the gas-phase dissociation GaMe(NiPr2)⁻ → GaMe + NiPr2⁻ by ωB97M-V//ωB97X-D3(BJ) (remark: not checked against measurements) => 0 K dissociation energy 1.96 eV
gas-phase dissociation Ge(OEt)2⁺ (rearranged) → Ge(OEt) + OEt⁺ (rearranged) by ωB97M-V//ωB97X-D3(BJ) (remark: not checked against measurements) => 0 K dissociation energy 1.61 eV
the gas-phase dissociation Ru(chd)(CO)⁺ → Ru(chd) + CO⁺, chd: 1,3-cyclohexadiene by ωB97M-V//ωB97X-D3(BJ) (remark: not checked against measurements) => 0 K dissociation energy 9.74 eV
unimolecular decomposition RhOI⁻ → O + RhI⁻ in vacuum by ωB97M-V//ωB97X-D3(BJ) (remark: not checked against measurements; unsure, as CCSD(T) disagrees) => 0 K dissociation energy 4.83 eV